r2SCAN on HSE06 geometries predicts that Ba on Hf's site next to interstitial Li in monoclinic HfO2 in P21/c (charge 0, spin 1/2, about C1 symmetry, nucleus: Hf with 7 O at 2.02 to 2.22 Å, 2.17 Å from the atom with the most spin) (remark: this charge is never the stable one; the isotropic part lacks core polarization) has a ¹⁷⁷Hf Fermi contact hyperfine interaction of -11.3 MHz and a dipolar ¹⁷⁷Hf hyperfine coupling constant T (A∥ = a_iso + 2T) of -0.59 MHz.